{"formula": "single Al adatom at a type-A step edge (square microfacet) of Ni(111)", "xc": "RPBE", "dNN(Ni) at the step foot [Å]": 2.40, "qB at the foot of the step [e]": 1.19, "magnitude of the Hirshfeld-partitioned spin moment at the step foot [μ_B]": 0.08}